LiMgVF$_{7}$ [C222$_{1}$] was studied in r2SCAN+U, where its ρ equals 3.25 g cm⁻³ and its decomposition energy (negative if stable) equals 38 meV/atom. LiAuSe$_{4}$ [P2$_{1}$/m] was studied in r2SCAN+rVV10, where its ρ equals 6.21 g cm⁻³, its decomposition energy (negative if stable) equals -3 meV/atom and its cohesive energy (E$_{coh}$) equals 3.09 eV/atom. YMnRh$_{2}$ [Fm$\bar{3}$m] was studied in DFT (r2SCAN), where its ρ equals 8.58 g cm⁻³, its cohesive energy (E$_{coh}$) equals 5.18 eV/atom and its DOS at E$_{F}$ equals 0.454 per eV per atom. VMoO$_{5}$ [P4/n] was studied in DFT (r2SCAN), where its ρ equals 4.00 g cm⁻³, its decomposition energy (negative if stable) equals 2 meV/atom and its cohesive energy (E$_{coh}$) equals 5.82 eV/atom.